Within r2SCAN, a Li substitutional on Si (site 2 of 2) in Pd₂Si in P31m (1/9 substitution) is found to have a density of states N(E) averaged over approximately EF ± 0.4 eV of 0.301 states/eV per atom.

Within HSE06, a Ge substitutional on Ga in GaZnTa₄C₂ in P6̄m2 (1/4 substitution) is found to have a density of states N(E) averaged over approximately EF ± 0.4 eV of 0.302 states/eV per atom.